First-principles data

We ran EV93 on the (11-20) surface plane of Ga2In2PSb3 (space group P3m1) (t_film = 6.5 Å) and found that its CBM depth below vacuum is 3.83 eV. We ran HISS on the (11-20) surface plane of lithium hexafluoroplumbate (space group P-31m) (t_film = 5.0 Å) and found that its CBM depth below vacuum is 5.55 eV. When the (11-20) surface plane of PbCs2F6 (space group P-3m1) (t_film = 12.8 Å) is calculated with r2SCAN, the CBM depth below vacuum is 4.38 eV. We ran r2SCAN on the (100) surface plane of GaIn4P4Sb (space group Imm2) (t_film = 8.4 Å) and found that its CBM depth below vacuum is 3.90 eV. We ran r2SCAN on the (100) surface plane of Zn2CdPbSe4 (space group I-4) (t_film = 9.2 Å) and found that its CBM depth below vacuum is 3.38 eV. We ran PBEsol on the (10-11) surface plane of Ce2N2Se (space group P-3m1) (t_film = 9.1 Å) and found that its CBM depth below vacuum is 1.86 eV. We ran HISS on a vanadium-for-Zr substitution in a sheet of zirconium disulfide (11.1% V substitution) (remark: doubtful) and found that its CBM depth below vacuum is 5.40 eV. When an ultrathin sheet of tritin tetroxide (space group P21/c) (1-layer-thick film) is calculated with BEEF-vdW, the CBM depth below vacuum is 2.66 eV. When an ultrathin sheet of InScS3 is calculated with LDA, the CBM depth below vacuum is 4.91 eV. When a sheet of Sc2Bi2Sb2Te9 is calculated with LDA, the CBM depth below vacuum is 4.53 eV. We ran r2SCAN on the (100) surface plane of Pb2AcNaS4 (space group I4/mmm) (t_film = 5.9 Å) and found that its CBM depth below vacuum is 2.16 eV. We ran EV93 on the (11-20) surface of Mg2Zn3SSe4 (space group R3m) (4.0 Å film) and found that its CBM depth below vacuum is 2.93 eV. We ran HSE06 on the (010) surface plane of ZnCa5O6 (space group C2/m) (t_film = 10.0 Å) and found that its CBM depth below vacuum is 1.10 eV. We ran SCAN+rVV10 on the (010) surface plane of CdSrRaSb2 (space group Cmc21) (t_film = 9.4 Å) and found that its CBM depth below vacuum is 1.96 eV. We ran r2SCAN on the (110) surface of ZnGeN2 (space group I-42d) (8.0 Å film) and found that its CBM depth below vacuum is 4.35 eV. We ran HSE06 on the (001) surface of Ir2NiO6 (space group P42/mnm) (4.6 Å film) (remark: doubtful) and found that its CBM depth below vacuum is 4.74 eV.